DFT results

Formula & Space group & System & Functional & Remark & Computed band gap [eV] & experiment \\
\hline
B2NP & #160 & - & DFT-PBE & - & 0.32 & - \\
ordered RuGe0.75Si0.25 & #146 & (0001)-plane biaxial strain: +2% & DFT-PBE & doubtful: the gap is so narrow that the bands may be crossed or inverted & 0.11 & - \\
SnGe6C & P3m1 & - & DFT (LDA) & - & 0.00 & - \\
zinc-blende titanium carbide & #216 & - & vdW-DF-C09 & - & 0.36 & - \\
antifluorite Li2S & Fm-3m & +3.6% biaxial strain in the (110) plane & PBE0@PBE & - & 4.89 & - \\
CsCl-type AlDy & - & - & PBEsol+U & - & 0.00 & - \\
CuAgCl2 & #166 & pressurized to 8 GPa & GFN1-xTB (tight binding) & - & 0.78 & - \\
sodium lanthanum titanate & #25 & pressurized to 7.5 GPa & DFT-PBE & - & 2.15 & - \\
TaMoSe4 & - & 2D sheet & LDA (VWN) & - & 0.00 & - \\
hafnium diselenide & - & 2D sheet & hybrid DFT (HSE06) & - & 1.18 & - \\
MgZrN2 & R-3m & - & DFT-PBE & - & 1.07 & - \\
MgZnO2 & Cm & at 12 GPa & PBE0 & - & 4.65 & Mg0.5Zn0.5O (alloy): band gap = 4.5 eV (film) \\
hexagonal mercuric oxide & - & +1.5% biaxial (0001) strain at constant perpendicular cell length & PBE+D3(BJ) & - & 1.27 & unstrained HgO (Pnma): band gap = 2.2 eV \\
PtZrGe2 & #31 & (010)-plane biaxial strain: +2.4% & DFT-PBEsol & - & 0.00 & - \\
CuAu-I ordered InGaAs2 & P-4m2 & -1.5% uniaxial strain along [110] & DFT-PBEsol & - & 0.00 & Ga0.5In0.5As (alloy): band gap = 0.8 eV (polycrystal, 100 K, direct, n = 5e16 to 2.5e18 cm-3, photoconductivity) \\
AlCoCuAg & #216 & pressurized to 10 GPa & DFT-PBEsol & - & 0.00 & - \\